Simulation summary

SbAs3Te6 (P21/m, #11), (001) surface, outermost layer Te, subsurface As and, on the other side, outermost layer Te, subsurface Te and As; r²SCAN+rVV10; mean specific surface energy 0.21 J m-2; azimuthally averaged mean surface stress (tensile > 0) 0.2 N/m
InGaO3 (R-3, #148), In-site Mg; r²SCAN with HSE06 band edges; (0/-) level relative to the valence band maximum 1.13 eV; (0/-) level's depth below the conduction band minimum 2.29 eV
beta-BeO, O-site C, at the defect's most favorable μ limit; r²SCAN with HSE06 band edges; formation energy at the VBM for charge state +3 -0.68 eV; formation energy at the VBM for charge state +1 2.22 eV; formation energy at the VBM for charge state 0 5.00 eV; formation energy at the VBM for charge state -1 9.37 eV; formation energy at the VBM for charge state -2 14.41 eV
Sr5SeS4 (C2/m), interstitial Se; DD-RSH-CAM (remark: further charges may be stable); (2+/0) level relative to the valence band maximum 0.86 eV; (2+/0) level's depth below the conduction band minimum 3.21 eV; (0/2-) level relative to the valence band maximum 3.77 eV; (0/2-) level's depth below the conduction band minimum 0.30 eV
CuMg2InS4 (I-42m, #121), (110) surface, outermost layer CuInS2, subsurface S, from the bulk band edges; r2SCAN meta-GGA; E_vac − E_CBM 4.1 eV
ThCr2Si2-type SrCo2P2, (101) surface, outermost layer half a plane of Sr, subsurface Co; r2SCAN meta-GGA; workfunction 2.6 eV
AgZn2AlSe4 (I-42m, #121), interstitial H atom; HSE06 hybrid DFT; (+/-) level relative to the valence band maximum 1.59 eV; (+/-) level's depth below the conduction band minimum 0.62 eV
SrNi3Ge2 (P63/mmc, #194), (10-11) surface, outermost layer half a plane of Ni, subsurface Ge; r2SCAN meta-GGA; azimuthally averaged tensile surface stress 1.1 N/m
ordered Hf0.5Zr0.5O2 (Pc, #7), vacant O site, ordered alloy; PBE0; (2+/+) level relative to the valence band maximum 4.12 eV; (+/0) level relative to the valence band maximum 4.24 eV; (0/-) level relative to the valence band maximum 5.50 eV; (-/2-) level relative to the valence band maximum 5.67 eV
LaAgIn2 (Cmcm, #63), (010) surface, outermost layer La, subsurface 2 In; r2SCAN meta-GGA; surface energy 0.8 J m-2
monoclinic K2SnCl6, (010) surface, outermost layer Cl, subsurface Cl, from the bulk band edges; r²SCAN+rVV10; E_vac − E_CBM 4.6 eV
m-HfO2, complex formed by a native O interstitial and Hf-site Ti; HSE06 hybrid DFT (remark: shallow levels aren't counted); maximum stable charge 2 e; minimum stable defect charge q -4 e
YMgPd (P-62m, #189), (10-10) surface, outermost layer Y, subsurface Pd; r2SCAN meta-GGA; surface energy 1.2 J m-2
CaNiZnSi2 (I-4m2), (001) surface, ending in Ca over Si; r2SCAN meta-GGA; workfunction 2.6 eV
diamond cubic Si (Fd-3m, #227), complex formed by an interstitial Cr atom and an In substitutional; HSE06 hybrid DFT; (+/0) level relative to the valence band maximum 0.33 eV; (+/0) level's depth below the conduction band minimum 0.81 eV
Al2TeSe4 (I4/m, #87), (100) surface, outermost layer 2 Se, subsurface Al2Te, from the bulk band edges; HSE06 hybrid DFT; ionization potential 6.5 eV